Calculations on InCrBr$_{6}$ (C2, no. 5) with r²SCAN+U+rVV10 shifted to the HSE06 gap yield an E$_{onset}$ (direct absorption, α = 1/μm) of 3.31 eV, a calculated absorption onset energy minus bandgap of 0.12 eV, an E$_{onset}$ (direct absorption, α = 10/μm) of 3.41 eV, an α$_{direct}$ at λ = 589 nm of 0.00 per μm and an ideal solar cell efficiency η (thickness L = 0.5 μm, direct absorption) of 2.2 %.
With r2SCAN, we obtain for CoAl5 (Pmma) a volume-specific absorption cross-section σ$_{abs}$/V of a small sphere in H₂O (400–700 nm) of 8.8 μm²/μm³ and a volume-specific absorption cross-section σ$_{abs}$/V of a small sphere in H₂O (700–1350 nm) of 3.5 μm²/μm³.